formula, space group, case, theory, result
cobalt nickel silicide Co3Ni2Si10, #12, "(001) biaxial strain, ε = +1.2%", DFT (PBE), first-shell Ni bond distance (max.) 2.371 Å; out-of-plane strain normal to (001) -1.150 %
platinum palladium nickel silicide PtPdNi2Si4, #6, "(001) biaxial strain, ε = +2.4%", DFT (PBE), first-shell Ni bond distance (max.) 2.843 Å; out-of-plane strain normal to (001) -2.290 %
intermetallic Ni2AuSn, #63, "(001) biaxial strain, ε = -1.2%", DFT (PBEsol), first-shell Ni bond distance (max.) 2.829 Å; out-of-plane strain normal to (001) 1.244 %
intermetallic CoPd2Ni3, #5, under uniaxial strain of -3% in the [001] direction, DFT (PBEsol), first-shell Ni bond distance (max.) 2.842 Å; average transverse strain 1.177 %
cobalt platinum nickel silicide CoPt2NiSi4, #6, at p = 1.5 GPa, r2SCAN meta-GGA, first-shell Ni bond distance (max.) 2.846 Å; relative volume change -0.744 %
intermetallic NiAuSn6Bi2, #5, "(010) biaxial strain, ε = -0.75%", DFT (PBEsol), first-shell Ni bond distance (max.) 2.766 Å; out-of-plane strain normal to (010) 0.694 %
HfNiGeSi, #31, -, DFT (PBEsol), first-shell Ni bond distance (max.) 2.451 Å
orthorhombic NiGe, Pnma, -3.6% biaxial strain in the (001) plane, DFT (PBEsol), first-shell Ni bond distance (max.) 2.880 Å; out-of-plane strain normal to (001) 4.878 %